First-principles data

full-Heusler LiIrGa₂ (110), thickness t = 6.4 Å by DFT (PBEsol) -> electron work function 4.4 eV
AlInN₂ (space group #8) by PW91 (remark: doubtful: it includes the strain energy of another functional's geometry) -> E_mix (ref. InN and AlN, both P63mc) 28.29 meV atom⁻¹